AuP2 (Cmmm) by r2SCAN → Vzz at the P nucleus -4.40 ×10²¹ V/m², electric field gradient asymmetry η at the phosphorus nucleus 0.24
tetragonal Ga5RhU (P4/mmm, No. 123) by r2SCAN → Vzz at the Rh nucleus -3.39 ×10²¹ V/m², electric field gradient asymmetry η at the rhodium nucleus 0.00
Mg7In12Sn (R-3) by r2SCAN → Vzz at the Sn nucleus 12.3 ×10²¹ V/m², electric field gradient asymmetry η at the tin nucleus 0.00
BaSrZn2 (P4/mmm) by r2SCAN → Vzz at the Ba nucleus 3.29 ×10²¹ V/m², electric field gradient asymmetry η at the barium nucleus 0.00, abs(CQ) for Ba 18.7 MHz, highest ν_NQR(Ba) 9.37 MHz, Vzz at the Sr nucleus -1.61 ×10²¹ V/m², electric field gradient asymmetry η at the strontium nucleus 0.00
CeScSi (I4/mmm) by r2SCAN → Vzz at the Sc nucleus 2.04 ×10²¹ V/m², electric field gradient asymmetry η at the scandium nucleus 0.62, abs(CQ) for Sc 10.9 MHz, highest ν_NQR(Sc) 2.23 MHz, Vzz at the Si nucleus -0.29 ×10²¹ V/m², electric field gradient asymmetry η at the silicon nucleus 0.00
orthorhombic Sn2HfCuS5 (Cmc21, No. 36) by r2SCAN → Vzz at the Cu nucleus -2.21 ×10²¹ V/m², electric field gradient asymmetry η at the copper nucleus 0.47, abs(CQ) for Cu 11.7 MHz, highest ν_NQR(Cu) 6.08 MHz, Vzz at the Hf nucleus 4.29 ×10²¹ V/m², electric field gradient asymmetry η at the hafnium nucleus 0.12
trigonal LaAg2Cs3F9 (P-3m1, No. 164) by r2SCAN → Vzz at the Ag nucleus -0.47 ×10²¹ V/m², electric field gradient asymmetry η at the silver nucleus 0.00, Vzz at the La nucleus -4.40 ×10²¹ V/m², electric field gradient asymmetry η at the lanthanum nucleus 0.00, abs(CQ) for La 21.9 MHz, highest ν_NQR(La) 4.70 MHz
monoclinic Ga5Cu2Mg5 (C2/m, No. 12) by r2SCAN → Vzz at the Cu nucleus 2.38 ×10²¹ V/m², electric field gradient asymmetry η at the copper nucleus 0.08, abs(CQ) for Cu 12.7 MHz, highest ν_NQR(Cu) 6.35 MHz